ZnS(110) with an InP3 overlayer
functional: DFT-r2SCAN
specific interfacial energy: 0.83 J/m^2

CdSe(000-1) with a RhSi overlayer
functional: DFT-r2SCAN
specific interfacial energy: 1.39 J/m^2

K on AlGaN2(000-1)
functional: DFT-r2SCAN
specific interfacial energy: 1.76 J/m^2

GaAs(001) with a LaPt2 overlayer
functional: DFT-r2SCAN
specific interfacial energy: 0.04 J/m^2

VRh3 on Cd2SeTe(001)
functional: DFT-r2SCAN
specific interfacial energy: 0.50 J/m^2

ErAu on Ge(001)
functional: DFT-r2SCAN
specific interfacial energy: 0.14 J/m^2

Y on 3C-SiC(110)
functional: DFT-r2SCAN
specific interfacial energy: 0.80 J/m^2

CdZnTe2(001) with a NbNi3 overlayer
functional: DFT-r2SCAN
specific interfacial energy: 1.15 J/m^2

AlGaN2(0001) with a TiAl2 overlayer
functional: DFT-r2SCAN
specific interfacial energy: 0.46 J/m^2

CaSi on diamond(110)
functional: DFT-r2SCAN
specific interfacial energy: 3.51 J/m^2

AlN(000-1) with an Y3Ge5 overlayer
functional: DFT-r2SCAN
specific interfacial energy: 1.52 J/m^2

Dy on GaAs(001)
functional: DFT-r2SCAN
specific interfacial energy: -3.62 J/m^2

H-terminated diamond(001) with a TiN overlayer
functional: DFT-r2SCAN
specific interfacial energy: 2.73 J/m^2

GaN(10-10) with a C49-TiSi2 overlayer
functional: DFT-r2SCAN
specific interfacial energy: 1.42 J/m^2

NiSi on Ga2AsP(001)
functional: DFT-r2SCAN
specific interfacial energy: 1.43 J/m^2

AlP(001) with a Pt7Cu overlayer
functional: DFT-r2SCAN
specific interfacial energy: -0.82 J/m^2